DFT results

| crystal | space group | system | functional | remark | result |
|---|---|---|---|---|---|
| Ge1 Pd1 Pt2 | C2/m | - | HISS+SOC | - | density of states within about 0.4 eV of the Fermi level 0.186 states/eV per atom |
| 5H-CaAlSi | P-6m2 | Zr substituting for Ca (Zr_Ca) (site 3 of 3), sublattice concentration 1/15 | DFT-r2SCAN | - | density of states within about 0.4 eV of the Fermi level 0.312 states/eV per atom |
| Sc5Co2Au | Fmmm | - | GAM | - | density of states within about 0.4 eV of the Fermi level 1.162 states/eV per atom |
| HfCr2Al5 | C2/m | Nb substituting for Hf, 1 in 4 | DFT-r2SCAN | - | density of states within about 0.4 eV of the Fermi level 0.367 states/eV per atom; spin polarisation near the Fermi level -15.30 %; net spin moment of the cell 26.33 μB; largest spin moment on one atom 3.256 μB |
| C1 Ge2 La2 Mn2 | C2/m | - | r2SCAN+rVV10 | - | density of states within about 0.4 eV of the Fermi level 0.871 states/eV per atom |
| Mn1 O8 Sb1 Sn2 | Cmmm | neutral missing Sn atom (v_Sn), 24-atom supercell | SCAN | - | density of states within about 0.4 eV of the Fermi level 0.332 states/eV per atom; spin polarisation near the Fermi level 50.92 %; net spin moment of the cell 4.019 μB; largest spin moment on one atom 2.704 μB |
| Ag1 O4 Ru1 | C2/c | neutral missing O atom (v_O) (site 2 of 2), 24-atom supercell | DFT-PBEsol | - | density of states within about 0.4 eV of the Fermi level 0.543 states/eV per atom |
| ZrTi2InB | P2/m | Nb substituting for Zr, 1 in 6 | DFT-PBEsol | - | density of states within about 0.4 eV of the Fermi level 0.692 states/eV per atom |
| Sc4 Si1 Te3 | P2/c | Se substituting for Te (Se_Te) (site 1 of 3), sublattice concentration 1/12 | DFT-HSE06 | - | density of states within about 0.4 eV of the Fermi level 0.355 states/eV per atom |
| SrRh6Ge3Si | P-6m2 | neutral Ge vacancy, 33-atom cell | DFT-r2SCAN | - | density of states within about 0.4 eV of the Fermi level 0.504 states/eV per atom |
| ordered ZrS1.5Te0.5 | C2/m | Br substituting for S (Br_S) (site 2 of 3), sublattice concentration 1/18 | rVV10 | - | density of states within about 0.4 eV of the Fermi level 0.307 states/eV per atom |
| Al1 Hg2 Sr2 Zn1 | P-6m2 | - | DFT-r2SCAN | - | density of states within about 0.4 eV of the Fermi level 0.555 states/eV per atom |
| TiNb2Ga4 | I4/mmm | neutral Ti vacancy, 28-atom cell | DFT-HSE06 | - | density of states within about 0.4 eV of the Fermi level 0.335 states/eV per atom |
| Sr3AlO | Pm-3m | neutral H interstitial, 40-atom cell | DFT (LDA) | - | density of states within about 0.4 eV of the Fermi level 0.632 states/eV per atom |
| Ba5 O14 V5 | P-3m1 | C substituting for O (C_O) (2-fold site), sublattice concentration 1/14 | DFT-r2SCAN | doubtful: the average over energy may be far from the value at the Fermi level itself, and can even change the other way | density of states within about 0.4 eV of the Fermi level 0.214 states/eV per atom; spin polarisation near the Fermi level 90.02 % |
| Mg8Bi | I4/mmm | neutral Mg vacancy (next to 2 Bi and 10 Mg), 72-atom cell | SCAN | doubtful | density of states within about 0.4 eV of the Fermi level 0.382 states/eV per atom |
| ordered Sr1.5Ca0.5AuZn3 | Pm | - | DFT-PBEsol | - | density of states within about 0.4 eV of the Fermi level 0.584 states/eV per atom |
| Pt4Pd3Al | C2/m | Cd substituting for Al, 1 in 4 | MS0 | - | density of states within about 0.4 eV of the Fermi level 0.944 states/eV per atom |
| Mg1 Ni1 Pt2 | P4/mmm | - | DFT-PBEsol | - | density of states within about 0.4 eV of the Fermi level 0.938 states/eV per atom; spin polarisation near the Fermi level -13.52 %; largest spin moment on one atom 0.507 μB |
| Ba4 Cu1 Ir1 Zn2 | P-6m2 | neutral missing Ba atom (v_Ba) (next to 3 Ir and 3 Zn), 32-atom supercell | DFT-PBEsol | - | density of states within about 0.4 eV of the Fermi level 0.686 states/eV per atom |
| YPtAl | Pnma | - | vdW-DF2 | - | density of states within about 0.4 eV of the Fermi level 0.558 states/eV per atom |
| Ca2 Ge4 Pd1 Pt3 | C222 | - | DFT-r2SCAN | - | density of states within about 0.4 eV of the Fermi level 0.436 states/eV per atom |
| ordered Ta0.5Nb0.5Sn2 | I4/mcm | - | DFT-r2SCAN | - | density of states within about 0.4 eV of the Fermi level 0.524 states/eV per atom |
| Au3Cu | Pmmn | Hg substituting for Au (site 2 of 2), 1 in 24 | DFT-PBEsol | - | density of states within about 0.4 eV of the Fermi level 0.298 states/eV per atom |
| Mg1 Pt3 | Cmmm | Li substituting for Mg (Li_Mg), sublattice concentration 1/8 | OFR2 | - | density of states within about 0.4 eV of the Fermi level 0.675 states/eV per atom |
| In1 Ir2 Zr1 | I4/mmm | - | BLYP | - | density of states within about 0.4 eV of the Fermi level 0.268 states/eV per atom |
| AuCu5Ga2 | I4/mmm | neutral Cu-on-Ga antisite, 32-atom cell | r2SCAN+SOC | - | density of states within about 0.4 eV of the Fermi level 0.293 states/eV per atom |
| As2 Ba1 Hf1 | C2/m | - | MS0 | - | density of states within about 0.4 eV of the Fermi level 0.160 states/eV per atom |
| Ca1 Cu11 Si1 | P-1 | neutral missing Cu atom (v_Cu) (next to 10 Cu), 26-atom supercell | vdW-DF2 | - | density of states within about 0.4 eV of the Fermi level 0.316 states/eV per atom |
| P2 Ru3 | P-3m1 | - | DFT-PBEsol | - | density of states within about 0.4 eV of the Fermi level 0.585 states/eV per atom |
| Ta4 Te10 W1 | Cm | - | r2SCAN+rVV10 | - | density of states within about 0.4 eV of the Fermi level 0.569 states/eV per atom |
| AuAgSb | F-43m | neutral Sb-on-Au antisite, 24-atom cell | DFT-PBEsol | - | density of states within about 0.4 eV of the Fermi level 0.344 states/eV per atom |